First-principles data

## GaGe2Sb (space group I-42d, tetragonal)
PET-OMat-S (machine-learned potential) results
elastic constant C44: 35.80 GPa
Poisson's ratio (Hill average): 0.245
Vickers hardness (empirical estimate): 4.209 GPa
longitudinal speed of sound in a polycrystal: 4.007 km/s
transverse speed of sound in a polycrystal: 2.330 km/s
elastic Debye temperature: 255.8 K

## Sc4InAl2N7 (space group R-3m, rhombohedral)
MACE-MPA-0 (machine-learned potential) results
elastic constant C44: 106.7 GPa
Poisson's ratio (Hill average): 0.254

## Zr2TaRh (space group P4/mmm, tetragonal)
PET-OMAD-S (machine-learned potential) results
elastic constant C44: 54.47 GPa
Poisson's ratio (Hill average): 0.371
longitudinal speed of sound in a polycrystal: 4.310 km/s
transverse speed of sound in a polycrystal: 1.949 km/s
elastic Debye temperature: 248.0 K

## CoNiCu (space group P4/nmm, tetragonal)
PET-OMat-S (machine-learned potential) results
elastic constant C44: 110.7 GPa
Poisson's ratio (Hill average): 0.303
longitudinal speed of sound in a polycrystal: 5.536 km/s
transverse speed of sound in a polycrystal: 2.941 km/s
elastic Debye temperature: 438.6 K

## NbMo6 (space group R-3m, rhombohedral)
MACE-MPA-0 (machine-learned potential) results
elastic constant C44: 139.7 GPa
Poisson's ratio (Hill average): 0.343
longitudinal speed of sound in a polycrystal: 6.760 km/s
transverse speed of sound in a polycrystal: 3.308 km/s
elastic Debye temperature: 438.9 K

## Fe4Co3 (space group I4/mmm, tetragonal)
MACE-MPA-0 (machine-learned potential) results
elastic constant C44: 143.6 GPa
Poisson's ratio (Hill average): 0.283
longitudinal speed of sound in a polycrystal: 6.604 km/s
transverse speed of sound in a polycrystal: 3.631 km/s
elastic Debye temperature: 530.9 K

## LuTeH (space group P-6m2)
DFT (PBEsol) results
elastic constant C44: 74.49 GPa
Poisson's ratio (Hill average): 0.190
longitudinal speed of sound in a polycrystal: 4.141 km/s
transverse speed of sound in a polycrystal: 2.563 km/s
elastic Debye temperature: 323.5 K

## KHI2 (space group I4/mcm, tetragonal)
vdW-DF-cx results
elastic constant C44: 3.17 GPa
Poisson's ratio (Hill average): 0.290
longitudinal speed of sound in a polycrystal: 2.324 km/s
transverse speed of sound in a polycrystal: 1.264 km/s
elastic Debye temperature: 129.8 K

## AlSiCN (space group P3m1, trigonal)
DFT (PBEsol) results
elastic constant C44: 114.0 GPa
Poisson's ratio (Hill average): 0.223
longitudinal speed of sound in a polycrystal: 11.13 km/s
transverse speed of sound in a polycrystal: 6.650 km/s
elastic Debye temperature: 1003 K

## SrPd2P4 (space group I4/mmm, tetragonal)
MACE-MPA-0 (machine-learned potential) results
elastic constant C44: 16.95 GPa
Poisson's ratio (Hill average): 0.385
longitudinal speed of sound in a polycrystal: 4.553 km/s
transverse speed of sound in a polycrystal: 1.970 km/s
elastic Debye temperature: 244.0 K

## Mg4HgSeTe4 (space group I-4, tetragonal)
PET-OMat-S+D3(BJ) (machine-learned potential) results
elastic constant C44: 17.62 GPa
highest zone-centre vibration of the computed cell: 289.5 cm⁻¹
Poisson's ratio (Hill average): 0.363
longitudinal speed of sound in a polycrystal: 3.482 km/s
transverse speed of sound in a polycrystal: 1.615 km/s
elastic Debye temperature: 170.9 K

## LaIrAuGa2 (space group P4/nmm, tetragonal)
MACE-MPA-0 (machine-learned potential) results
elastic constant C44: 18.03 GPa
Poisson's ratio (Hill average): 0.423
longitudinal speed of sound in a polycrystal: 3.220 km/s
transverse speed of sound in a polycrystal: 1.175 km/s
elastic Debye temperature: 145.2 K

## wurtzite CdO (space group P63mc)
DFT (PBEsol) results
elastic constant C44: 17.93 GPa
Poisson's ratio (Hill average): 0.425
longitudinal speed of sound in a polycrystal: 4.322 km/s
transverse speed of sound in a polycrystal: 1.559 km/s
elastic Debye temperature: 208.8 K
experimental value: CdO (NaCl type, Fm-3m): Debye temperature = 255 K (298 K, diffraction, X-ray Debye-Waller factors)

## NaRhS2 (space group P-3m1, trigonal)
AM05 results
elastic constant C44: 29.15 GPa
Poisson's ratio (Hill average): 0.281
longitudinal speed of sound in a polycrystal: 5.272 km/s
transverse speed of sound in a polycrystal: 2.908 km/s
elastic Debye temperature: 370.0 K

## CoPd3Ni3 (space group R3m, rhombohedral)
EAM (force field) results
elastic constant C44: 45.46 GPa
Poisson's ratio (Hill average): 0.350
longitudinal speed of sound in a polycrystal: 4.715 km/s
transverse speed of sound in a polycrystal: 2.266 km/s
elastic Debye temperature: 323.3 K

## rutile hafnium oxide
SevenNet-l3i5 (machine-learned potential) results
elastic constant C44: 95.48 GPa
Poisson's ratio (Hill average): 0.303
experimental value: HfO2 (phase not stated): Poisson's ratio = 0.2